Q: What does LAK on r2SCAN geometries give for a Ga atom (bonded to 5 O; 3.30 Å from the defect) at interstitial H (charge -1; as H on metal; nearest metals Zn at 1.7 Å, In at 1.9 Å, Zn at 2.7 Å, In at 2.9 Å and Ga at 3.3 Å) in amorphous-phase InGaZnO4 (remark: such values missed their lab check; a learned potential made the glass; usually not the lowest form at this charge; includes a lasting rearrangement of the glass)?
A: The C_Q(⁷¹Ga) is 13.1 MHz.